| crystal | space group | case | method | result |
|---|---|---|---|---|
| Ga2 N1 P1 | P3m1, no. 156 | neutral nitrogen vacancy defect (VN) (site 1 of 2), 32-atom supercell | DFT (r2SCAN) | theoretical gap between filled and empty levels 0.000 eV |
| cerium monotelluride | - | thin (110)-oriented layer, ca. 8 Å thick, outermost cerium exchanged for bismuth | DFT-LDA | net moment 0.09 μB per atom |
| P2Se3 | C2/m | - | PBE+D3(BJ) | energy of formation -0.01 eV per atom |
| hafnium titanium vanadium oxide Hf2TiVO8 | Pm, no. 6 | - | WC | largest spin moment on one atom 0.944 μB |